IrFe2I8 [Cm] by r2SCAN+U+rVV10 -> calculated minimum direct energy gap 0.67 eV, bandgap calculated with spin–orbit coupling (SOC) 0.49 eV
PuSrCsCl6 [P-31c] by r2SCAN+rVV10 shifted to the HSE06 gap -> real part of the refractive index at 589 nm with the electric field perpendicular to c 1.58, refractive index along the c axis at 589 nm 1.56
CoCd2Na3O6 [C2/m] by DFT-HSE06 -> largest absolute integrated magnetization in any Co atomic sphere 1.06 μB, largest absolute integrated magnetization in any O atomic sphere 0.17 μB
CaPd2Sn [R-3m] by DFT-r2SCAN -> R at λ = 450 nm 38 %, R at λ = 550 nm 46 %, R at λ = 633 nm 51 %, R at λ = 650 nm 53 %
ScPdGa [P63/mmc] by DFT-r2SCAN -> Ga 4p orbital occupancy per atom 2.5, Ga 4p-band center vs. E_F (occupied states) -2.58 eV
Al6Ga2Co [Immm] by DFT-r2SCAN -> Al 3p orbital occupancy per atom 1.9, Al 3p-band center vs. E_F (occupied states) -3.94 eV
Sc7Au2Se2 [Imm2] by DFT-r2SCAN -> magnetic moment 0.19 μB per atom
CoTi4Ge [P4/mcc] by DFT-r2SCAN -> Ge 4p orbital occupancy per atom 3.2, Ge 4p-band center vs. E_F (occupied states) -3.34 eV
K2NaPuF6 [P21/c] by DFT-r2SCAN -> saturation magnetisation μ_0M_s 0.34 T
SnPd8Ge2 [C2/m] by DFT-r2SCAN -> worst-axis ρ_0λ 19.2 ×10⁻¹⁶ Ω m²
Cs8Ag2HgO [P-1] by DFT-r2SCAN -> magnitude of the Hg spin magnetic moment with spin-orbit coupling 0.17 μB
InNi2Lu2 [P4/mbm] by DFT-r2SCAN -> volume-normalized absorption cross section of a small nanosphere in water (400–700 nm) 19 μm²/μm³, volume-normalized absorption cross section of a small nanosphere in water (700–1350 nm) 5.0 μm²/μm³
Cs2TiP4O13 [P-1] by DFT-r2SCAN -> bulk modulus divided by modulus of rigidity 1.49, compressional wave velocity 3.94 km s⁻¹, speed of sound (transverse waves) 2.34 km s⁻¹, mean acoustic wave velocity 2.59 km s⁻¹, θ_D 307 K, amorphous limit of the lattice thermal conductivity 0.76 W/m-K
HgKCsBr4 [P21/m] by r2SCAN+SOC -> spin splitting ΔE_VB 0.00 meV, α (VB spin splitting) 0.00 eV Å, conduction-band spin splitting Δ_c 0.00 meV, conduction-band spin-splitting constant α 0.00 eV Å
Al3AgY [I4mm] by DFT-r2SCAN -> Y 4d orbital occupancy per atom 2.2, Y 4d-band center vs. E_F (occupied states) -2.15 eV, Ag 4d orbital occupancy per atom 9.7, Ag 4d-band center vs. E_F (occupied states) -6.07 eV, Al 3p orbital occupancy per atom 2.3, Al 3p-band center vs. E_F (occupied states) -3.32 eV
GaNi7Ca2P3 [I-4m2] by DFT-r2SCAN -> partial DOS of Ca 3d states at E_F per eV and Ca atom 0.15, partial DOS of Ni 3d states at E_F per eV and Ni atom 0.60, partial DOS of Ga 4s states at E_F per eV and Ga atom 0.027, partial DOS of Ga 4p states at E_F per eV and Ga atom 0.24, partial DOS of P 3p states at E_F per eV and P atom 0.31
CuNiF6 [R-3] by r2SCAN+U -> modulus of rigidity (G) 45.9 GPa, elastic modulus 103 GPa, ν 0.12, density 4.37 g cm⁻³, bulk modulus B 40.1 GPa, Ranganathan–Ostoja-Starzewski anisotropy index 2.5
InCuRbCl6 [C2] by r2SCAN+rVV10 -> Cu–Cl nearest-neighbor distance 2.29 angstrom, In–Cl nearest-neighbor distance 2.45 angstrom, Rb–Cl nearest-neighbor distance 3.21 angstrom
IrTe2Br [R3m] by r2SCAN+rVV10 -> mean atoms-in-molecules (AIM) basin volume for Ir 21.1 Å3, mean atoms-in-molecules (AIM) basin volume for Te 29.4 Å3, mean atoms-in-molecules (AIM) basin volume for Br 40.0 Å3
MgZn2-type Tc2Sc by DFT-r2SCAN -> unscreened Drude ħω_p 4.39 eV, smallest principal Drude plasma energy ħω_p 4.33 eV, lowest volume plasmon energy E_p 10.36 eV, −ε_1/ε_2 at 633 nm 0.27, fraction of incident sunlight absorbed by an opaque specimen 33 %, luminous transmittance of a 10 nm thick film 16 %
Pu2MgRb2S6 [C2/m] by r2SCAN+rVV10 -> heat of formation -1.71 eV/atom
SnAgLa2 [P21/m] by DFT-r2SCAN -> second-order elastic constant C46 -4.1 GPa
CuLaBaTe3 [Cmcm] by r2SCAN+SOC -> spin splitting ΔE_VB 0.00 meV, α (VB spin splitting) 0.00 eV Å, conduction-band spin splitting Δ_c 0.00 meV, conduction-band spin-splitting constant α 0.00 eV Å
Cu3Pt2Pd [P4/mmm] by DFT-r2SCAN -> Fermi-level DOS including spin-orbit effects 0.68 per eV per atom
GaI3O9 [P63] by DFT-r2SCAN -> Ga 4s orbital occupancy per atom 0.5, occupied Ga 4s band centre relative to the VBM -6.47 eV, Ga 4p orbital occupancy per atom 0.8, occupied Ga 4p band centre relative to the VBM -4.42 eV, I 5p orbital occupancy per atom 2.2, occupied I 5p band centre relative to the VBM -4.81 eV
PdCo2K2Se4 [Fmmm] by DFT-r2SCAN -> K 3p orbital occupancy per atom 6.0, occupied K 3p band centre relative to the VBM -14.76 eV, Co 3d orbital occupancy per atom 7.7, occupied Co 3d band centre relative to the VBM -1.80 eV, Pd 4d orbital occupancy per atom 9.0, occupied Pd 4d band centre relative to the VBM -3.10 eV
PtPd6Sr3B2 [R-3m] by DFT-r2SCAN -> unscreened Drude ħω_p 2.69 eV, smallest principal Drude plasma energy ħω_p 2.14 eV, lowest volume plasmon energy E_p 20.89 eV, −ε_1/ε_2 at 633 nm 0.10, fraction of incident sunlight absorbed by an opaque specimen 44 %, luminous transmittance of a 10 nm thick film 29 %
KH2PO4 [P-1] by DFT-r2SCAN -> incompressibility 29 GPa [experimental value: KH2PO4 (tetragonal, I-42d): bulk modulus = 27 GPa (298 K, Reuss value from single-crystal elastic constants)]
AlCu2IrSc4 [R-3m] by DFT-r2SCAN -> ε_1 at 633 nm 0.85, dielectric loss factor ε″ at 633 nm wavelength 16
Au3La3Si2 [Cmcm] by DFT-r2SCAN -> Si 3p orbital occupancy per atom 3.1, Si 3p-band center vs. E_F (occupied states) -2.42 eV
HfNiCuIn [P-3m1] by DFT-r2SCAN (remark: metallic, and in good metals electrons carry most of the heat) -> bulk modulus divided by modulus of rigidity 2.25, compressional wave velocity 4.59 km s⁻¹, speed of sound (transverse waves) 2.43 km s⁻¹, mean acoustic wave velocity 2.71 km s⁻¹, θ_D 320 K, amorphous limit of the lattice thermal conductivity 0.83 W/m-K
SrCa3Sb3 [P213] by r2SCAN+rVV10 -> incompressibility 41 GPa